First-principles data

* B diffusion along the coincidence interface of Cu(111) with bcc Ta(110), heterointerface cell of 14:10 surface cells at 10.2°, Ta lattice strained to fit by 3.1% and -2.7%: GGA-PBEsol (remark: the same calculation in r2SCAN missed its lab check; an idealized interface) segregation energy from its most stable site in bulk Cu (negative if bound) -1.79 eV
* Mo<sub>3</sub>Si (trimolybdenum silicide) (Pm-3n), Cd substituting for Mo, rich limits from the elemental reference phases or the onset of spontaneous vacancy formation, neglecting secondary compound phases: optB86b-vdW on r²SCAN geometries (remark: not checked against measurements) solution energy (Mo-rich, Cd from bulk Cd) 3.30 eV, solution energy (Si-rich, Cd from bulk Cd) 2.89 eV
* Si(100)-(2×1), with one Br on each dimer atom, Cl atom (in CH3AlCl; bonded to Al) of reacted AlMe2Cl (split into CH3AlBrCl (with Br from the slab, with no bond to the surface) and CH3 (on Si)), coverage 0.85 per nm²: PBEsol ΔSCF on r²SCAN+rVV10 geometries (remark: not checked against measurements; other products may be lower) core-level Cl 2p3/2 binding-energy shift (relative to Cl bonded to Al in gaseous AlMe2Cl) -1.38 eV
* gaseous SeCl(NCO), name: chloro(isocyanato)selenium: G0W0@ωB97X-D3(BJ)//ωB97X-D3(BJ) binding energy of occupied level 1 (counted from the highest, with levels of like energy grouped) 9.2 eV, binding energy of occupied level 2 (counted from the highest, with levels of like energy grouped) 12.1 eV, binding energy of occupied level 3 (counted from the highest, with levels of like energy grouped) 12.8 eV, binding energy of occupied level 4 (counted from the highest, with levels of like energy grouped) 13.5 eV, binding energy of occupied level 5 (counted from the highest, with levels of like energy grouped) 14.0 eV, binding energy of occupied level 6 (counted from the highest, with levels of like energy grouped) 16.5 eV
* NbN(100) slab, initially bare, with H surface coverage of 10.3 atoms per square nanometre, A = 0.78 nm² per surface cell: RPBE//r²SCAN+rVV10 (remark: a rebuilt layer, which a real surface needn't reach) work function 3.98 eV, change in work function from the unmodified surface 0.98 eV
* amorphous Si<sub>3</sub>N<sub>4</sub> surface with 4.3 F/nm² and 4.3 NH/nm², etch step ClF3(g) → ClF2 (on a further N) + F (on the site's own Si), with none of the surface's bonds parted (the first reaction of ClF3 near the Si-N back bond of (*N)SiF3; once the site has reacted with 2 HF), before the step the site Si has bonds of 1.57, 1.58 and 1.58 (to F) and 1.67 Å (to N), 1.16 nm² slab cell: rev-vdW-DF2//r²SCAN+rVV10 (remark: r2SCAN+rVV10 missed its lab check on barriers; another bond may react more easily; its edge-sharing tetrahedra may be unusually reactive; one patch of a glass that a learned potential made; one site of one small amorphous model; the surface is metastable, as it has a lower form) activation barrier (from the adsorbed state) 0.10 eV, transition-state energy (relative to the separated reactants) -1.15 eV
* one H<sub>2</sub>S molecule on suspended single-layer hexagonal BN with a 10-atom vacancy of two fused hexagonal rings, each of the 8 rim atoms bearing one H, relaxed defect with distinct sides, one designated upper: RPBE-D3(0) on r²SCAN+rVV10 geometries (remark: r2SCAN+rVV10 missed its lab check on the few such cases measured; partly strain, at r2SCAN+rVV10's lattice constant) barrier to pass through the sheet from its physisorption well on the upper side 0.29 eV
* clean w-ZnO(10-10), reaction SiH(NMe2)3 → SiH(NMe2)2* + NMe2* (dissociative adsorption), lateral cell area of 1.34 nm²: rev-vdW-DF2//r²SCAN+rVV10 (remark: r2SCAN+rVV10 missed its lab check on barriers; a lower path may exist; crowded by its periodic images; the saddle may be that of another motion) activation barrier (from the adsorbed state) 0.32 eV, transition-state energy (relative to the separated reactants) -1.72 eV, reverse barrier 0.01 eV, overall barrier (largest rise from any state to a later one) 0.32 eV
* substitutional C on an Si site at the coincidence interface between tetragonal MoSi<sub>2</sub>(110) and Ti(0001), one solute atom per 0.71 nm², with Ti strained 2.8% and 2.5% to fit a 4:9 surface-cell match at 0.1° rotation: r²SCAN (remark: this method missed its lab check; an idealized interface, with no sites tried inside the Ti; a lower structure may exist; a lower, rearranged form isn't counted; the conductor would break within itself first) Rice-Wang change in the work of separation per solute atom (negative if embrittling) (solute on the Ti fracture surface) -0.99 eV, change in the work of separation per area (solute on the Ti fracture surface) -0.22 J/m²
* initially bare rutile SnO2(110), after replacing 1.6 O per nm² by S, 1.29 nm² cell: RPBE//r²SCAN+rVV10 (remark: sensitive to the slab's thickness) shift of the vacuum level from the unmodified surface (against the potential deep in the slab) 0.08 eV
* single oxygen vacancy near the interface between (100)-oriented orthorhombic HfO<sub>2</sub> and the amorphous SiO<sub>2</sub> beneath it, 5.8 Å into the orthorhombic HfO2 from interface 1, total charge +1, reaction: H in the O vacancy → the vacancy + H on a nearby anion: HISS (remark: one path at one site in one model; not checked against measurements) forward barrier 3.06 eV, reverse barrier 0.12 eV, reaction energy (final less initial state) 2.95 eV
* Mg3CdTe4 (P-43m), Ir on Cd's site, an ordered alloy, with the pure elements as reservoirs: r²SCAN+rVV10 with HSE06 band edges (remark: not checked against measurements) formation energy with Fermi level in mid gap 3.43 eV, most stable charge with Fermi level in mid gap 0.00 e